According to r2SCAN+rVV10 with HSE06 band edges, a cubic TaN(100)/rhombohedral Al₂O₃(011̄2) stack (remark: this method failed a lab check: a barrier's change between two metals on one substrate) has an electron barrier of 3.72 eV and a hole barrier of 4.47 eV.
At the r2SCAN with HSE06 band edges level, Tm on GaP(110) (remark: this method failed a lab check: a barrier's change between two contacts on one III–V crystal; this method failed a lab check: a barrier's change between two nitrides or other such compounds on Si or Ge; 4f levels left out) shows an electron barrier of 1.01 eV and a hole barrier of 1.22 eV.